Calculated properties

Formula; Space group; Functional; Result
BaV13O18; P1; r2SCAN+U; "band gap pressure coefficient 2.1 meV/GPa; theoretical ∂E_g/∂(ln V) -0.33 eV; theoretical volume deformation potential of the minimum direct band gap -0.35 eV; d ln M/d ln V 0.36; incompressibility K 155 GPa"
BaCoRhO6; P1; r2SCAN+U; "band gap pressure coefficient -12.6 meV/GPa; theoretical ∂E_g/∂(ln V) 1.24 eV; theoretical volume deformation potential of the minimum direct band gap 0.97 eV; d ln M/d ln V 0.35; incompressibility K 98.5 GPa"
Ca2MgSn3Te6; C2/m; r2SCAN+rVV10; "band gap pressure coefficient -93.4 meV/GPa; theoretical ∂E_g/∂(ln V) 4.06 eV; theoretical volume deformation potential of the minimum direct band gap 1.54 eV; incompressibility K 43.4 GPa"
CuFe2(P2O7)2; P2_1/c; r2SCAN+U; "band gap pressure coefficient 18.9 meV/GPa; theoretical ∂E_g/∂(ln V) -1.15 eV; d ln M/d ln V 0.02; incompressibility K 60.6 GPa"
YCu3O2(SeO3)2Cl; Pmmn; r2SCAN meta-GGA; "band gap pressure coefficient -7.3 meV/GPa; theoretical ∂E_g/∂(ln V) 0.68 eV; theoretical volume deformation potential of the minimum direct band gap -1.31 eV; d ln M/d ln V 0.07; incompressibility K 93.9 GPa"
BaSrZrS4; I4mm; r2SCAN+rVV10; "band gap pressure coefficient -27.6 meV/GPa; theoretical ∂E_g/∂(ln V) 1.76 eV; theoretical volume deformation potential of the minimum direct band gap 2.13 eV; incompressibility K 63.8 GPa"
C10H6Br4Cl2CoN2; P-4b2; r2SCAN+rVV10; "band gap pressure coefficient -29.7 meV/GPa; theoretical ∂E_g/∂(ln V) 0.56 eV; theoretical volume deformation potential of the minimum direct band gap 0.56 eV; d ln M/d ln V 0.02; incompressibility K 19.0 GPa"
Sr2InTaO6; C2/m; r2SCAN meta-GGA; "band gap pressure coefficient 44.0 meV/GPa; theoretical ∂E_g/∂(ln V) -7.10 eV; theoretical volume deformation potential of the minimum direct band gap -7.10 eV; incompressibility K 161 GPa"
C24H30N4O6P2; P-1; r2SCAN+rVV10; "band gap pressure coefficient -137 meV/GPa; theoretical ∂E_g/∂(ln V) 2.05 eV; theoretical volume deformation potential of the minimum direct band gap 2.05 eV; incompressibility K 14.9 GPa"
Ag2V2O7; C2/m; r2SCAN meta-GGA; "band gap pressure coefficient -28.8 meV/GPa; theoretical ∂E_g/∂(ln V) 1.59 eV; theoretical volume deformation potential of the minimum direct band gap 1.20 eV; d ln M/d ln V 0.51; incompressibility K 55.1 GPa"
Sr10N5BrCl4; R-3m; r2SCAN meta-GGA; "band gap pressure coefficient -42.4 meV/GPa; theoretical ∂E_g/∂(ln V) 2.23 eV; incompressibility K 52.5 GPa"
Mg3HgO4; Cmmm; r2SCAN meta-GGA; "band gap pressure coefficient 17.9 meV/GPa; theoretical ∂E_g/∂(ln V) -2.75 eV; theoretical volume deformation potential of the minimum direct band gap -4.02 eV; incompressibility K 154 GPa"
Ca6PdO8; Fm-3m; r2SCAN meta-GGA; "band gap pressure coefficient 1.9 meV/GPa; theoretical ∂E_g/∂(ln V) -0.22 eV; theoretical volume deformation potential of the minimum direct band gap -0.22 eV; incompressibility K 113 GPa"
Y2Si4CN6; P2_1/c; r2SCAN meta-GGA; "band gap pressure coefficient 22.3 meV/GPa; theoretical ∂E_g/∂(ln V) -3.91 eV; theoretical volume deformation potential of the minimum direct band gap -4.85 eV; incompressibility K 175 GPa"
monoclinic perovskite bismuth manganese trioxide; C2/c; r2SCAN+U; "band gap pressure coefficient -58.4 meV/GPa; theoretical ∂E_g/∂(ln V) 5.93 eV; theoretical volume deformation potential of the minimum direct band gap 5.60 eV; d ln M/d ln V 0.14; incompressibility K 102 GPa"
NaSrAs; P-62m; r2SCAN+rVV10; "band gap pressure coefficient 95.0 meV/GPa; theoretical ∂E_g/∂(ln V) -3.67 eV; theoretical volume deformation potential of the minimum direct band gap -3.67 eV; incompressibility K 38.6 GPa"